r2SCAN run on monoclinic intermetallic Mg8Pd2Ag in C2/m finished: Ag-site Vzz = 3.34 ×10²¹ V/m², silver electric field gradient (EFG) asymmetry parameter = 0.83